Computed values

When a neutral Sn vacancy in Cu2ZnSnS4 (P-42c) (32-atom cell) is calculated with DFT-HSE06 (remark: doubtful: the run may have ended in a false, metastable or unconverged electronic or spin state), the calculated largest gap near EF is 0.980 eV and the calculated electronic gap between occupied and empty levels is 0.000 eV.
We ran HSE03+SOC on the (110) surface of Mg2AuSn (P4/mmm) (6.9 Å film) (remark: doubtful) and found that its density of states within about 0.2 eV of the Fermi energy is 0.433 states/eV per atom.
We ran MACE-MPA-0 (machine-learned potential) on trigonal AlGeNdSi (P3m1) and found that its bulk elastic modulus is 74 GPa.
When tetragonal Cu4Pd5 (I4/mmm) is calculated with DFT-r2SCAN, the E_f is -0.1 eV/atom.
When monoclinic N3O2Zr8 (C2/m) is calculated with DFT-PBEsol, the lowest optical-branch frequency at the BZ center (negative for an imaginary mode) is 125.3 1/cm.
We ran PET-MAD-S 1.6 (machine-learned potential) on MgTiZn (P4/nmm) and found that its cell volume per atom is 18 Å³ per atom.
When a (110) surface slab of AlAu2 (about 8 Å thick, with Mg for the outermost Al) is calculated with DFT-HSE06 (remark: doubtful), the work function φ is 4.2 eV.
When a sheet of RhTeBr (C2/m) (1 layer) is calculated with rVV10, the me* is 0.37 m_e.
We ran DFT-PBEsol on a neutral Pd vacancy (8-fold site) in Ca3HfPd4 (P4/mmm) (32-atom cell) (remark: doubtful) and found that its density of states within about 0.4 eV of the Fermi energy is 0.520 states/eV per atom.
We ran MS-B86bl on a Bi_Si center in A15 Nb3Si (Pm-3n) (12.5% Bi) and found that its density of states within about 0.4 eV of the Fermi energy is 1.005 states/eV per atom.
When Pb4Sn2S2TeSe3 (Amm2) is calculated with DFT-PBEsol (remark: doubtful: the gap is so narrow that the bands may be inverted), the me* is 0.30 m_e.
When Br substituting for Se (next to 2 Cd and 2 Zn) in Cd2ZnSe3 (Imm2) (1 in 15) is calculated with DFT-PBEsol, the ΔE_sub is 0.7 eV.
When tetragonal VW8 (I4/mmm) is calculated with DFT-HSE06, the density of states within about 0.2 eV of the Fermi energy is 0.304 states/eV per atom.
When the (100) surface of WTi3C4 (I4/mmm) (6.4 Å film) is calculated with HSE12s, the calculated Eg is 0.0 eV.
We ran DFT-r2SCAN on monoclinic GaPd2Sr2 (C2/c) and found that its E_f is -0.7 eV/atom.
When rhombohedral PdSe2Sn (R-3m) is calculated with DFT-r2SCAN, the E_f is -0.3 eV/atom.
We ran DFT-HSE06 on a tetragonal Co2Ga2Y(100) slab (P4/nmm) (6.0 Å film) and found that its calculated Eg is 0.0 eV.
When a free-standing 2D crystal of monoclinic Br2FKSn (P2_1/m) (1 layer) is calculated with vdW-DF2, the direction-averaged hole mass mh (harmonic mean) is 1.143 m_e.
When trigonal CrMo7N8 (P3m1) is calculated with r2SCAN-L, the density of states within about 0.4 eV of the Fermi energy is 0.419 states/eV per atom.
When a V_Ru[0] center (next to 9 Al, 4 Ni and 1 Ru) in orthorhombic Al6NiRu3 (Amm2) (30-atom cell, from the pure elements) is calculated with DFT-r2SCAN, the E_f is 1.7 eV.
When the (010) surface of TiW2NbO8 (Imm2) (3.4 Å film) is calculated with DFT-r2SCAN, the work function φ is 5.2 eV.
When a Si_C center in tetragonal CHf3N2Nb (I4mm) (1 in 5) is calculated with DFT-PBEsol, the ΔE_sub is 4.0 eV.
When a He_i[0] center in tetragonal Br6Cs2FeNa (I4/mmm) (30-atom cell) is calculated with DD-RSH-CAM (remark: not the ground state), the calculated largest gap near EF is 4.016 eV, the calculated electronic gap between occupied and empty levels is 4.016 eV, the total spin moment per cell is 15 μB and the maximum spin magnetic moment on a single atom is 4.392 μB.
We ran DFT-r2SCAN on a hexagonal CSnY2(10-10) slab (P6_3/mmc) (15.5 Å film) and found that its γ_surf is 1.4 J/m2.
When a (010) film of IrAsTe (about 12 Å thick) is calculated with optB88-vdW, the CBM depth below vacuum is 4.6 eV.
We ran DFT-PBEsol on a V_Ti[0] center in cubic O12Sr4TaTi3 (Im-3m) (40-atom cell, from the pure elements) and found that its E_f is 10.6 eV.
When TiCuAl6 (P4/mmm) is calculated with DFT-HSE06, the density of states within about 0.4 eV of the Fermi energy is 0.411 states/eV per atom.
When a V_O[0] center in trigonal IrO6RhSr (P312) (27-atom cell) is calculated with DFT-r2SCAN, the mean outward NN displacement Δr around the defect is -0.013 angstrom and the largest displacement of a host atom is 0.264 angstrom.
When a V_Cs[0] center in hexagonal Br3CsMg (P6_3/mmc) (30-atom cell) is calculated with DFT-HSE06, the calculated largest gap near EF is 5.386 eV and the calculated electronic gap between occupied and empty levels is 0.000 eV.
When tetragonal Ga4GeSb2Te (I-42m) is calculated with DFT-PBEsol, the cell volume per atom is 27 Å³ per atom.
When a (100) film of CaPdAgSi2 (about 10 Å thick, with Au for the outermost Ag) is calculated with DFT-HSE06, the calculated Eg is 0.0 eV.
We ran vdW-DF-cx on monoclinic Cl4HgTi2 (C2/m) and found that its E_f is -1.6 eV/atom.